Simulation summary

r²SCAN+rVV10 predicts that a freestanding (001)-oriented film of θ-phase Al2O3 (C2/m, 6 cation layers thick) (indexed on a 11.8 × 2.9 × 5.6 Å cell, 2×1 cell, with 1 × (3 O replaced by 2 N) on each face per 34 Å² cell) (remark: not checked against measurements) has a formation energy from the clean slab per 2 N substituted for 3 O (NH3 consumed, H2O released, negative if exothermic) of 5.554 eV and an IE shift vs. bare film (from bulk E_v, avg. of both faces) of -2.28 eV.
DD-PBE0 on HSE06 geometries gives Mo on Ti's site in rutile TiO2 [P42/mnm] (charge +1, spin 1/2, about Cs symmetry, nucleus: Ti with 6 O at 1.94 to 2.01 Å, 3.6 Å from the atom with the most spin, mean of 2 alike) (remark: its structure isn't quite that of the measured centre) a ∫(ρ↑ − ρ↓) dV over the atom's Voronoi cell of 0.015 electrons.
optB88-vdW//rev-vdW-DF2 gives the dissociation step AlH(CH3)2(ad) → AlH(CH3)(ad) + CH3(ad) on Al/Ni-terminated NiAl(110) precovered with 22.4 × 10¹⁴ Ni atoms/cm² (0.94 nm² cell) (remark: the same calculation in rev-vdW-DF2 missed its lab check on clean surfaces' barriers; an adsorbed state may be short-lived; the surface itself rearranges; the program warned about an electronic state; the layer rearranges into a lower form than its reference) a reverse barrier referenced to the products adsorbed separately of 0.52 eV.
r²SCAN+rVV10//rev-vdW-DF2 gives SiH3CH3* dissociation to SiH2CH3* + H* on the (111) face of Si-terminated CoSi2 carrying 6.3 CH2CHCH2 per nm² (1.12 nm² cell) (remark: the same calculation in rev-vdW-DF2 missed its lab check on clean surfaces' barriers; the surface itself rearranges; the search may have missed a lower arrangement of the layer; no saddle was found on the path; it binds differently on the clean surface) a highest energy along the proposed pathway minus the clean-surface value, both relative to the gas phase of 2.04 eV.
r2SCAN gives an O atom (bonded to 1 In and 3 Zn; 2.94 Å from the defect) at an O vacancy with one H 2.9 Å away (charge -1; as H on metal; the missing O was bonded to 1 In and 3 Zn; the metals nearest to the vacant site are Zn at 1.5 Å, Zn at 1.6 Å, Zn at 1.9 Å, In at 2.7 Å and In at 2.9 Å) in amorphous In-Zn oxide (In:Zn = 1:2) (remark: such values missed their lab check; a learned potential made the glass; metals trap two of the electrons, and in HSE06 such forms are almost never as stable as charge +1) a nuclear quadrupole coupling constant C_Q of ¹⁷O of -1.07 MHz and a quadrupole asymmetry parameter η of 0.80.
optB88-vdW//rev-vdW-DF2 predicts that the reaction WOCl4* → WCl4* + O* on Si-terminated tetragonal WSi2(112) precovered with 7.2 H per nm² (1.24 nm² cell) (remark: the same calculation in rev-vdW-DF2 missed its lab check on clean surfaces' barriers; the layer rearranges into a higher form than its reference, and a lower one may exist; any barrier to entering the layer is left out; DFT didn't follow the whole path) has an apparent activation barrier, referenced to the gas-phase reactant of -0.25 eV.
r²SCAN+rVV10//rev-vdW-DF2 predicts that CH3CH(CH3)OH/Ir(111) with 3.1 acac nm⁻² preadsorbed (1.61 nm² cell, acac: acetylacetonate) (remark: the same calculation in rev-vdW-DF2 missed its lab check on clean surfaces; the layer has a lower arrangement that the search missed; the search may have missed a lower arrangement of the layer) has an adsorption energy (negative values indicate binding) of -0.80 eV.
r²SCAN+rVV10 gives a C atom (bonded to 3 H and Al) of intact adsorbed AlHMe2 on hydroxylated m-HfO2(-111) with terminal and bridging OH coverages of 2.3 and 2.3 nm⁻² (coverage 0.76 per nm²) (remark: a bond of the surface opens) an interatomic distance between bonded C and H atoms of 1.10 Å, an interatomic distance between bonded C and Al atoms of 1.98 Å and a height along the surface normal, measured from the adsorbate-free slab's topmost heavy atom of 2.4 Å.
HSE06-D3(BJ)//r²SCAN+rVV10 predicts that the etch step (*N)(*O)2Si(NH2) + HF(g) + HF(g) → (*N)(*O)2SiF + HF(g) + NH3(g) (HF replacing NH2, with a second HF as the proton's relay) on amorphous Si2N2O with 1.7 NH2, 3.4 OH and 3.4 NH per nm² (at the Si that starts bonded to O at 1.63, O at 1.64, N at 1.71 and N at 1.72 Å, whose 1.71 Å bond breaks, 1.18 nm² cell) (remark: not checked against measurements; its edge-sharing tetrahedra may be unusually reactive; one patch of a glass that a learned potential made; one site of one small amorphous model; the surface is metastable, as it has a lower form) has an energy of reaction for infinitely separated reactants and products of -0.83 eV, a relative energy of the adsorbed product state (separated reactants = 0) of -1.91 eV and a desorption energy E_des of both gas-phase products of 1.08 eV.
r²SCAN+rVV10 predicts that La-doped antipolar o-Hf0.5Zr0.5O2 (Pbca), La on 6.25% of cation sites, 1.56% compensating and 1.56% uncompensated V_O as fractions of O sites (stress-free, one quasi-random Hf15Zr15La2O62 cell) has a volume per cation site of 33.80 Å3.
HISS predicts that substitutional Fe on the Hf site in hafnium zirconate [Pc] (net spin 5 μB at charge -1 and 4 μB at charge -2) (remark: such values missed their lab check) has a vertical emission energy for recombination of a conduction band electron with the defect in charge state -1 of 1.76 eV and an E_abs for electron photoemission to the conduction band from q = -2 (vertical) of 3.93 eV.
HSE06 on r²SCAN+rVV10 geometries predicts that Pca2₁ Hf0.5Zr0.5O2 with Sc on 6.25% and W on 3.12% of the cation sites (stress-free, one quasi-random Zr15Hf14Sc2WO64 cell, uniform polarization reversal with oxygen crossing the cation planes, through Pbcm) has a calculated E_gap (at the transition state) of 3.89 eV.